Calculated properties

compound	space group	theory	density of states at the Fermi level with spin-orbit coupling [per eV per atom]
tetragonal SrPtAs	I4_1md	r²SCAN	0.37
La4CoAu3	P4/mmm	r²SCAN	0.79